First-principles data

[r²SCAN on HSE06 geometries] c-indium oxide, In-site Al neighboring In-site Al, charge +1, spin 1/2, on the In site with 6 O at a mean 2.18 Å and the In site with 6 O at a mean 2.19 Å, about C1 symmetry, nucleus: In with 6 O at 2.11 to 2.34 Å, 2.34 Å from the atom with the most spin (remark: the isotropic part lacks core polarization): indium-115 isotropic HFC constant = -61.4 MHz, ¹¹⁵In dipolar hyperfine coupling T (A∥ = A_iso + 2T) = -0.75 MHz
[DD-PBE0 on HSE06 geometries] cubic indium phosphide in #216, In antisite on the P site, charge +3, spin 1/2, about Cs symmetry, nucleus: In with 4 P at 2.54 to 2.58 Å, 6.51 Å from the atom with the most spin, mean of 2 alike (remark: this charge is never the stable one; the isotropic part lacks core polarization): indium-115 isotropic HFC constant = 20.4 MHz, ¹¹⁵In dipolar hyperfine coupling T (A∥ = A_iso + 2T) = 2.55 MHz
[r²SCAN on HSE06 geometries] InGaZnO4 (IGZO) in #10, oxygen divacancy, Ga and Zn ordered in rows, charge +1, spin 1/2, on the O site with 3 In and 1 Zn at a mean 2.12 Å and the O site with 3 In and 1 Zn at a mean 2.12 Å, about C2h symmetry, nucleus: In with 5 O at 2.12 to 2.20 Å, with the most spin, mean of 2 alike (remark: this charge is never the stable one; the isotropic part lacks core polarization): indium-115 isotropic HFC constant = 1150 MHz, ¹¹⁵In dipolar hyperfine coupling T (A∥ = A_iso + 2T) = 30.4 MHz